a collision-limit estimate on r2SCAN-D4//PBE0-D3(BJ) predicts that the gas-phase reaction HfCl3(NSi2H6) → HfCl3 + NSi2H6 (NSi2H6: disilylamido) (remark: not checked against measurements) has a log10 k∞ (s⁻¹), upper bound, 200 °C of -30.9, a log10 k∞ (s⁻¹), upper bound, 300 °C of -22.1 and a log10 k∞ (s⁻¹), upper bound, 400 °C of -15.9.
LAK on r2SCAN geometries predicts that an O atom (bonded to 2 In and 1 Zn at 1.97 to 2.13 Å) in reduced-density amorphous InGaZnO4 (ρ = 5.24 g cm⁻³) (defect-free, melt-quenched sample 7) (remark: such values missed their lab check; a learned potential made the glass) has a C_Q(¹⁷O) of 4.02 MHz.
PW6B95-D3(BJ)//ωB97X-D3(BJ) predicts that the gas-phase addition MoO2F2 + HCl → MoO(OH)ClF2 (remark: not checked against measurements; part of the path wasn't followed, so the barrier may be higher) has a H(TS) − H(separated reactants) at 298 K on the singlet (S = 0) surface of 53.3 kJ/mol.
HSE06 on r2SCAN geometries gives an O atom (neighbours Ga at 1.77 Å (which has 3 O), Ga at 1.86 Å (4 O); 2.76 Å from the defect) at an O vacancy (charge +1; the missing O was bonded to 2 Ga and 1 Zn; nearest metals Ga at 1.9 Å, Zn at 2.0 Å, Ga at 2.2 Å, Ga at 3.7 Å and Zn at 3.9 Å) in amorphous In-Ga-Zn oxide (In:Ga:Zn = 1:3:2) (remark: not checked against measurements; a learned potential made the glass; this form is never the stable one in HSE06) an A_iso(¹⁷O) of -30.7 MHz, a principal value of A(¹⁷O) with the smallest magnitude of -21.1 MHz, a principal ¹⁷O HFCC (middle in magnitude) of -21.9 MHz and a largest-magnitude principal value of the ¹⁷O hyperfine tensor of -48.9 MHz.
HSE06-D3//r2SCAN+rVV10 gives H2O adsorbed on the hydroxylated bixbyite In2O3 (111) surface (3.4 bridging OH nm⁻²) (associative (non-dissociative) adsorption at 0.56 nm⁻²) (remark: not checked against measurements) an electronic adsorption energy ΔE_ads, exothermic negative of -1.07 eV.
r2SCAN ΔSCF gives substitutional carbon on the nitrogen site (C_N) in beta-silicon nitride (charge -1, on the N site with 3 Si at 1.73 to 1.74 Å, atom: Si with 1 C at 1.74 Å and 3 N at 1.76 Å, 1.7 Å from the defect) (remark: such values missed their lab check; the frozen core may make Si's shifts 10 to 20% too large) a binding-energy shift of the Si 2p photoemission peak from its position in the defect-free material of -1.54 eV, an initial-state Si 2p binding-energy shift with respect to the pristine crystal of -1.40 eV and a core-hole screening component of the silicon 2p XPS chemical shift vs. the defect-free crystal of -0.14 eV.
HSE06 on r2SCAN geometries gives an O atom (bonded to 2 Ga and 1 Zn; 2.83 Å from the defect) at an O vacancy (charge +2; the missing O was bonded to 3 Ga; nearest metals Ga at 2.0 Å, Ga at 2.1 Å, Ga at 2.2 Å, Zn at 2.7 Å and Zn at 3.1 Å) in a-In–Ga–Zn–O with cation ratio In:Ga:Zn = 1:2:1 (remark: such values missed their lab check; a learned potential made the glass) a C_Q(¹⁷O) of 4.44 MHz.
DD-r2SCAN + one-dimensional multiphonon theory with HSE06 coupling gives a vacancy of Ge next to interstitial H in diamond-cubic Ge (Fd-3m) (net spin 0 μB at charge -1 and 1 μB at charge -2) (remark: the spin is unsure; depends on the cell's size; other routes probably dominate; such values missed their lab check badly, and real capture can be far faster) a direct multiphonon electron capture cross-section at 300 K, charge state -1 of 9.3e-21 cm².